## V2SrBa2O8 (R-3m)
r²SCAN results
electron DOS mass m_de: 4.9 m0
electron effective density of states (Nc) at 300 K: 2.7e+20 per cm³
ΔE to next CB: 0.21 eV
effective mass of holes: 3.6 m0
hole density-of-states effective mass: 6.1 m0
effective density of states in the valence band at 300 K: 3.8e+20 per cm³